Computed values

Calculations on CoRh (Pm-3m) with r2SCAN, from the Fermi surface yield a direction-averaged plasma frequency of 6.94 eV. Calculations on Th₅OsAs₄ (thorium osmium arsenide) (P4/nmm, tetragonal) with r2SCAN, from the Fermi surface yield a direction-averaged plasma frequency of 3.23 eV. With r2SCAN, from the Fermi surface, we obtain for Zr₃Be₅Zn intermetallic (P-62m, hexagonal) a direction-averaged plasma frequency of 4.30 eV.